According to r²SCAN+rVV10, the (110) surface of L12 Fe3Ge has a surface energy of 2.38 J/m2. According to r²SCAN+U, CsFe3W2O11 (space group P321) has a magnetic moment of 0.00 μB/atom.